DFT results

alpha-cristobalite SiO2(101) with 4.9 surface hydroxyls per nm² present as single silanols, reaction O-H* + SiMe3(NMe2) → O-SiMe3* + HNMe2 (SiMe3(NMe2) = (dimethylamino)trimethylsilane), 1.63 nm² surface unit cell, gas-phase pressure of 10 Pa
functional: transition-state theory on ωB97M-V//r²SCAN+rVV10
remark: r2SCAN+rVV10 missed its lab check on sticking probabilities
Arrhenius activation energy of the surface reaction starting from the adsorbed state at 250 °C: 0.59 eV
decadic logarithm of the rate coefficient in s⁻¹ for reaction out of the adsorbed state at 250 °C: 5.7
log10 of the back-reaction rate constant in s⁻¹ at 250 °C: 3.2
log10 of the reactive sticking coefficient at 250 °C: -3.8

CH2CHCH(CH2)O* + O* → CH2CH(O)CHCH* + OH* on Ir(111)
functional: r²SCAN+rVV10//rev-vdW-DF2
remark: the same calculation in rev-vdW-DF2 missed its lab check
activation energy relative to the separately adsorbed reactants: 1.48 eV

gas-phase dissociative ionization e⁻ + SnH2(NMe2)2 → SnH2(NMe2)⁺ + NMe2 + 2 e⁻
functional: B2GP-PLYP-D3(BJ)//ωB97X-D3(BJ)
remark: not checked against measurements
thermodynamic energy threshold E_thr at 0 K: 9.04 eV

beta-Ga2O3 in C2/m, S on O's site next to interstitial H, charge +1, on the O site with 3 Ga at 1.84 to 1.94 Å, atom: O with 1 H at 0.98 Å and 3 Ga at 1.96 to 2.17 Å, 1.0 Å from the defect
functional: r²SCAN ΔSCF
remark: such values missed their lab check
O 1s core-level shift relative to the same site in the perfect crystal: 2.42 eV
O 1s XPS chemical shift vs. the mean of all oxygen sites in the defect-free crystal: 2.20 eV
O 1s initial-state CLS vs. the equivalent site in defect-free bulk: 2.12 eV
final-state contribution to the O 1s core-level shift relative to the same site in the perfect crystal: 0.30 eV

In-Ga-Zn oxide (amorphous, 2:1:1 metal atomic ratio), Ga atom (with a share of the trapped electrons; neighbours O at 1.89, 1.90 and 1.96 Å; nearest metal In at 2.87 Å; 1.43 Å from the defect) at an O vacancy (charge 0; the missing O was bonded to 1 In, 1 Ga and 1 Zn; nearest metals Ga at 1.4 Å, In at 1.8 Å, Zn at 2.0 Å, In at 3.6 Å and In at 3.8 Å)
functional: LAK on r²SCAN geometries
remark: such values missed their lab check; a learned potential made the glass
⁷¹Ga C_Q: -16.9 MHz
quadrupolar asymmetry parameter η_Q: 0.74

nitrided SiO2 on Si(001), Si dangling bond (backed by three Si, a model of the Pb1 centre) with added F near the interface, at a depth of 0.6 Å in the Si from interface 2
functional: HISS
remark: one site in one model; the site was built around H, so may be tight; a lower structure may be missing; not checked against measurements
passivation energy E_pass vs. molecular F2 (E_F = E_v + E_g/2 of Si, exothermic if negative): -5.14 eV
HF passivation energy E_pass with 1/2 H2 evolved (E_F = E_v + E_g/2 of Si, exothermic if negative): -2.10 eV

β-Si3N4(0001) with surface densities of 6.0 nm⁻² for NH2 and 6.0 nm⁻² for NH, band of the antisymmetric Si-N stretch of NH bonded to two Si (mixed with the bend of NH bonded to two Si; one mode per cell) at the reacting site after the step N-H* + MoF6 → N-MoF5* + HF, 1.5 nm² per periodic cell
functional: r²SCAN+rVV10
remark: the product may have lower forms; less sure, as it couples to atoms that were held
proportion of the band due to the named motion: 59 %

gaseous CHCl3, name: trichloromethane
functional: ωB97M-V//ωB97X-D3(BJ)
change in cation energy upon geometry optimization from the neutral structure: -0.32 eV

reaction Ru(EtCp)2* + H* → Ru(EtCp)* + EtCpH* on Al-terminated RuAl(100), EtCpH: 1-ethylcyclopentadiene
functional: harmonic transition-state theory on rev-vdW-DF2
remark: this method missed its lab check on barriers; only an estimate, as no saddle converged
log10 of the forward rate constant in s⁻¹ at 200 °C, per site at unit coverages: -10.3
log10 of the forward rate constant in s⁻¹ at 300 °C, per site at unit coverages: -6.3
log10 of the forward rate constant in s⁻¹ at 400 °C, per site at unit coverages: -3.5
log10 k_b (s⁻¹ per site, unit coverages) at 300 °C: -21.2

gas-phase ion-pair dissociation e⁻ + PtI4 → PtI3⁺ (rearranged) + I⁻ + e⁻
functional: B2GP-PLYP-D3(BJ)//ωB97X-D3(BJ)
remark: not checked against measurements; a ground state's spin is unsure
thermodynamic energy threshold E_thr at 0 K: 7.18 eV

In-Ga-Zn oxide (amorphous, 1:1:2 metal atomic ratio), O atom (of a hydroxyl; neighbours Zn at 2.01 Å (which has 4 O), Zn at 2.08 Å (5 O), In at 2.36 Å (6 O); H at 0.970 Å; 0.97 Å from the defect) at interstitial H (charge +1; as a hydroxyl; nearest metals Zn at 2.4 Å, Zn at 2.6 Å, Zn at 2.9 Å, In at 2.9 Å and In at 3.4 Å)
functional: HSE06 ΔSCF on r²SCAN geometries
remark: a learned potential made the glass; without the cell's charged background, about 0.2 eV higher per unit of positive charge
ΔE_B(O 1s) with respect to the pristine-film O average: 2.02 eV

La-doped 180° (100) domain wall (La on the Zr site) in the polar orthorhombic Pca2_1 phase of ZrO2, with the tetragonal pattern reversed and the polar layers in register, charge -1, defect at (0, 0, 0) of the non-polar parent's cell, one defect per 51 Å² of wall, wall moving with oxygen crossing the cation plane
functional: PBEsol on r²SCAN+rVV10 geometries
remark: not checked against measurements
intrinsic domain-wall motion barrier (no defect) for the same wall area: 0.086 eV